DFT-PBEsol run on BaCaN4 in C2, +3% shear strain between [001] and [010] finished: electronic DOS in a window of about ±0.2 eV centered on the Fermi energy = 0.432 states/eV per atom, strain energy Es = 1.602 meV per atom, shear stress = 1.117 GPa
r2SCAN+D3(BJ) run on Sn2Pd2YCa in P-3m1 finished: electronic DOS in a window of about ±0.2 eV centered on the Fermi energy = 0.424 states/eV per atom
DFT-PBEsol run on InV2O6 in C2/m, +2.25% (001) biaxial strain, out-of-plane dimension fixed finished: electronic DOS in a window of about ±0.2 eV centered on the Fermi energy = 0.367 states/eV per atom, DOS spin polarization near EF = 90.04 %, maximum atom-resolved spin moment = 0.502 μ_B, strain energy Es = 12.50 meV per atom, mean in-plane stress σ∥ (positive = tensile) = 7.899 GPa
LDA (VWN) run on Pt2Si3 in P63/mmc finished: electronic DOS in a window of about ±0.2 eV centered on the Fermi energy = 0.304 states/eV per atom